Calculated properties

PBEsol+DMFT at 600 K, paramagnetic predicts that low-temperature monoclinic Sr3Cr2O8 (double counting: following, kelvin: 600) has an E_g (DMFT, paramagnetic) of 0.0 eV, a DMFT mass enhancement of 2.1, a DMFT Sommerfeld coefficient C_el/T per formula unit of 81.0 mJ/(mol K²), a largest long-lived local moment of the paramagnet along a single axis from dynamical mean-field theory of 1.0 μB and a max. local √⟨m_z²⟩ (DMFT) of 1.80 μB.